Calculated properties

Compound & Space group & Functional & Heat of formation [eV atom⁻¹] & expt. \\
\hline
Re2B2C & P63/mmc & DFT (r2SCAN) & -0.2 & - \\
Ba2SrLa5Ga12 & Pmm2 & r2SCAN+rVV10 & -0.7 & - \\
B5CN4 & Pmma & DFT-PBEsol & -1.0 & - \\
TaNb38O40 & P1 & DFT (r2SCAN) & -2.2 & - \\
NiCr2O7 & C2/c & r2SCAN+U & -1.5 & - \\
SrAlSbO & P63mc & r2SCAN+rVV10 & -1.9 & - \\
TiGeSi & Cmcm & DFT-PBEsol & -0.6 & - \\
tricalcium tungstate (Ca3WO6) & R-3 & DFT (r2SCAN) & -3.1 & Ca3WO6 (P21/c): formation enthalpy = -2933 kJ/mol, or -3.0399 eV/atom (298 K) \\